DFT results

compound, case, method, remark, "core-level O 1s binding energy (from the vacuum level of the adsorbate-free surface, calibrated to one measured line) [eV]", core-level O 1s binding-energy shift (relative to the substrate's own line) [eV], initial-state part of the O 1s shift (relative to the substrate's own line) [eV], final-state (screening) part of the O 1s shift (relative to the substrate's own line) [eV]
low-cristobalite SiO2 (101) facet carrying trimethylsilyloxy groups at 2.4/nm² and OH at 2.4/nm², "O atom (in a molecule with no bond to the surface; bonded to H and C; donating an H bond to O) of intact adsorbed 2,2,6,6-tetramethyl-3,5-heptanedione (enol), surface concentration Γ = 0.61 nm⁻²", r2SCAN ΔSCF on r2SCAN+rVV10 geometries, "its lab check passed, but had no case like this; one of several forms of this termination", 538.30, 1.04, 1.30, -0.26